Simulation summary

Crystal  Space group  Theory  Lowest Γ-point phonon frequency excluding acoustic modes (imaginary reported as negative) [cm^-1]
RbNaIn₂Si₂  P4mm  PET-MAD-S 1.6 (machine-learned potential)  70.91